Calculated properties

- B3 BeTe, Ir_Be center, 1 out of 27: r2SCAN (remark: doubtful) total magnetization of the cell 3 μB, maximum spin magnetic moment on a single atom 1.382 μB